Calculations on 119Sn Mössbauer spectroscopy of hexagonal La5 Sn3 Zn1 (P63/mcm, #193) with r²SCAN yield a Sn Mössbauer isomer shift with respect to CaSnO3 or SnO2 of 1.91 mm/s, a Mössbauer quadrupole splitting of tin of 0.60 mm/s, a Sn-site V_zz of -6.78 ×10²¹ V/m² and a Sn quadrupolar asymmetry parameter η_Q of 0.66.

Calculations on BiSbCl (C2/m) with r²SCAN+rVV10 yield a m*_e (∥ layers) of 0.21 mₑ, a density of states effective mass for electrons of 0.41 mₑ, an effective DOS N_c (T = 300 K) of 6.6e+18 cm⁻³, an energy separation to the next conduction band of 0.75 eV, a hole eff. mass of 0.28 mₑ and a m_h* (∥ layers) of 0.21 mₑ.

Calculations on monoclinic Ge2 In3 La2 (C2/m, #12) with r²SCAN yield an ε′(633 nm) of -5.1 and an imaginary part of the dielectric function at 633 nm of 23.

With r²SCAN, we obtain for rhombohedral Co3 Mg2 P1 (R-3m, #166) an abs. cross section per particle volume (small sphere in water, 400–700 nm) of 18 μm²/μm³ and an abs. cross section per particle volume (small sphere in water, 700–1350 nm) of 3.6 μm²/μm³.

With HSE, we obtain for DyAgTe2 (P-421m) (remark: 4f levels left out) a computed E_gap of 1.42 eV.

With r²SCAN, we obtain for C36 TiCr2 an electronic density of states at the Fermi level N(E_F) of 0.52 per eV per atom.

Calculations on monoclinic In2 La8 Zn1 (C2/m, #12) with r²SCAN yield an average QTAIM atomic volume of La of 30.8 Å^3, an average QTAIM atomic volume of Zn of 31.8 Å^3 and an average QTAIM atomic volume of In of 39.7 Å^3.

Calculations on rhombohedral Gd6 O12 Po1 (R-3, #148) with r²SCAN yield a Néel temperature of 2.7 K, a mean-field transition temperature T_MF of 9.7 K and a θ_CW of -27 K.